DFT results

Task: estimate the r²SCAN+rVV10 result for a single Pb adatom on monolayer WS2.
Answer: distance to the nearest S atom (at its lowest site) 2.68 Å, height above the clean surface's outermost atom (at its lowest site) 2.67 Å, Bader charge (at its lowest site) 0.25 e and magnitude of its Hirshfeld spin moment (at its lowest site) 1.44 μB

Q: What does r²SCAN+rVV10 give for a lone Rh adatom on an octahedrally coordinated (1T) PtS2 monolayer?
A: The distance to the nearest S atom (at its lowest site) is 2.15 Å, the height above the clean surface's outermost atom (at its lowest site) is 1.07 Å, the Bader charge (at its lowest site) is 0.33 e and the magnitude of its Hirshfeld spin moment (at its lowest site) is 0.52 μB.

Q: What does r²SCAN+rVV10 give for an isolated Au adatom on monolayer MoS2 under 3% biaxial tensile strain?
A: The distance to the nearest S atom (at its lowest site) is 2.30 Å, the height above the clean surface's outermost atom (at its lowest site) is 2.27 Å, the Bader charge (at its lowest site) is -0.05 e and the magnitude of its Hirshfeld spin moment (at its lowest site) is 0.63 μB.

Q: What does r²SCAN+rVV10 give for a lone Na adatom on an octahedrally coordinated (1T) HfS2 monolayer (remark: may depend on the cell and k-mesh)?
A: The distance to the nearest S atom (at the easiest hop's saddle) is 2.68 Å, the height above the clean surface's outermost atom (at the easiest hop's saddle) is 1.93 Å, the Bader charge (at the easiest hop's saddle) is 0.91 e and the magnitude of its Hirshfeld spin moment (at the easiest hop's saddle) is 0.00 μB.